gaseous Al(CH2SiMe3)Cl2, name: dichloro(trimethylsilylmethyl)aluminium by r²SCAN-D4//ωB97X-D3(BJ) (remark: this method's mean absolute error is over its lab check's limit) => vertical ionization energy 9.46 eV
gaseous SnMe3I, name: iodotrimethyltin by ωB97M-V//ωB97X-D3(BJ) (remark: not checked against measurements) => vertical ionization energy 8.94 eV, adiabatic ionization energy 8.57 eV, adiabatic electron affinity 0.53 eV
gaseous WF5, name: tungsten pentafluoride by ωB97M-V//ωB97X-D3(BJ) (remark: not checked against measurements) => vertical ionization energy 9.73 eV, adiabatic ionization energy 9.18 eV, vertical electron affinity 1.67 eV, adiabatic electron affinity 2.35 eV, anion vertical detachment energy 3.26 eV
gaseous FeMe2, name: dimethyliron by r²SCAN-D4//ωB97X-D3(BJ) (remark: not checked against measurements) => vertical ionization energy 8.49 eV, adiabatic ionization energy 7.42 eV, vertical electron affinity 1.10 eV, adiabatic electron affinity 1.15 eV, anion vertical detachment energy 1.13 eV
gaseous EtC≡CEt, name: 3-hexyne by r²SCAN-D4//ωB97X-D3(BJ) (remark: this method's mean absolute error is over its lab check's limit) => vertical ionization energy 9.00 eV
gaseous C2H3Cl, name: chloroethylene by r²SCAN-D4//ωB97X-D3(BJ) (remark: this method's mean absolute error is over its lab check's limit) => vertical ionization energy 9.86 eV
gaseous Pd(CO)2, name: dicarbonylpalladium by PBE0-D3(BJ)//ωB97X-D3(BJ) (remark: not checked against measurements) => vertical ionization energy 8.55 eV, adiabatic ionization energy 8.42 eV, vertical electron affinity 0.47 eV, adiabatic electron affinity 0.65 eV, anion vertical detachment energy 0.78 eV
gaseous Et2S2, name: diethyl disulfide by B2GP-PLYP-D3(BJ)//ωB97X-D3(BJ) => vertical ionization energy 8.61 eV, adiabatic ionization energy 7.74 eV, adiabatic electron affinity 0.20 eV
gaseous CBrI2, name: bromodiiodomethyl radical by CCSD(T)//ωB97X-D3(BJ) (remark: not checked against measurements) => vertical ionization energy 7.60 eV, vertical electron affinity 1.25 eV, adiabatic electron affinity 2.44 eV, anion vertical detachment energy 3.16 eV
gaseous SiH2(nBu), name: butyldihydridosilicon by PBE0-D3(BJ)//ωB97X-D3(BJ) (remark: not checked against measurements) => vertical ionization energy 7.91 eV, adiabatic ionization energy 6.65 eV, vertical electron affinity 0.51 eV, anion vertical detachment energy 1.59 eV
gaseous La(SH)3, name: tris(sulfanyl)lanthanum by CCSD(T)//ωB97X-D3(BJ) (remark: not checked against measurements) => vertical ionization energy 9.47 eV, adiabatic ionization energy 8.46 eV, vertical electron affinity 1.18 eV, adiabatic electron affinity 1.37 eV, anion vertical detachment energy 1.66 eV
gaseous GeMe(NH2)3, name: triamino(methyl)germane by CCSD(T)//ωB97X-D3(BJ) (remark: not checked against measurements) => vertical ionization energy 9.12 eV, adiabatic ionization energy 8.48 eV
gaseous CMe4, name: neopentane by PBE0-D3(BJ)//ωB97X-D3(BJ) => vertical ionization energy 10.88 eV, adiabatic ionization energy 9.80 eV
gaseous Nb(NH2)3, name: triamidoniobium by ωB97M-V//ωB97X-D3(BJ) (remark: not checked against measurements) => vertical ionization energy 6.51 eV, adiabatic ionization energy 5.79 eV
gaseous [MgF2]2, name: magnesium difluoride dimer by PBE0-D3(BJ)//ωB97X-D3(BJ) => vertical ionization energy 12.15 eV
gaseous MoOClI, name: chloroiodooxomolybdenum by ωB97M-V//ωB97X-D3(BJ) (remark: not checked against measurements; spin-contaminated) => vertical ionization energy 9.24 eV